| Crystal | Space group | Theory | Tc obtained by solving the anisotropic Eliashberg equations [K] |
|---|---|---|---|
| CaLaSi4 | I-4m2 | anisotropic Eliashberg theory in PBEsol | 1.0 |
| LuS2Sc | I41/amd, No. 141 | anisotropic Eliashberg theory in PBEsol | 6.9 |
| HRh3Ti | Pm-3m, No. 221 | anisotropic Eliashberg theory in PBEsol | 0.0 |
| In2IrLi | Fm-3m, No. 225 | anisotropic Eliashberg theory in PBEsol | 0.1 |
| AcH2 | Fm-3m | anisotropic Eliashberg theory in PBEsol | 0.0 |
| antiperovskite Ti3InC | Pm-3m | anisotropic Eliashberg theory in PBEsol | 0.0 |
| Be3Cu2Pt | R3m, No. 160 | anisotropic Eliashberg theory in PBEsol | 0.9 |
| HfMoRe | Imma, No. 74 | anisotropic Eliashberg theory in PBEsol | 4.4 |
| AlCaGe | P63/mmc, No. 194 | anisotropic Eliashberg theory in PBEsol | 0.0 |
| Ac2AgGa7 | P-4m2, No. 115 | anisotropic Eliashberg theory in PBEsol | 0.0 |
| BLaNRu | P4/nmm, No. 129 | anisotropic Eliashberg theory in PBEsol | 8.6 |
| Cd2Ti3 | I4/mmm, No. 139 | anisotropic Eliashberg theory in PBEsol | 0.2 |
| GaLi2Rh | F-43m, No. 216 | anisotropic Eliashberg theory in PBEsol | 0.0 |
| BiNiTe | P213, No. 198 | anisotropic Eliashberg theory in PBEsol | 0.0 |
| OsTa2V3 | R-3m, No. 166 | anisotropic Eliashberg theory in PBEsol | 0.3 |
| beta-molybdenum diboride | - | anisotropic Eliashberg theory in PBEsol | 0.5 |
| molybdenum monoarsenide (MoAs) | P-6m2, No. 187 | anisotropic Eliashberg theory in PBEsol | 0.0 |
| BCaOs | P4/nmm, No. 129 | anisotropic Eliashberg theory in PBEsol | 0.6 |
| B4Ir3Rh2Sr2 | F222, No. 22 | anisotropic Eliashberg theory in PBEsol | 8.4 |
| Pb3Sb2 | R-3m, No. 166 | anisotropic Eliashberg theory in PBEsol | 1.2 |
| AcPd | Cmcm, No. 63 | anisotropic Eliashberg theory in PBEsol | 0.0 |
| Cu2S4Zr | P-3m1, No. 164 | anisotropic Eliashberg theory in PBEsol | 1.4 |
| O3RbRe | Pm-3m, No. 221 | anisotropic Eliashberg theory in PBEsol | 0.0 |
| AcNaRh4 | F-43m, No. 216 | anisotropic Eliashberg theory in PBEsol | 19.3 |